Simulation summary

Calculations on Pt(MeCp)Me3 adsorbed on hydroxylated hexagonal La2O3(0001), with 10.0 OH per nm² (coverage 0.83 per nm², intact) with r²SCAN+rVV10 (remark: one of several forms of this termination; the surface is metastable, as it has a lower form) yield a shortest nonbonded distance from adsorbate H to surface La of 3.13 Å.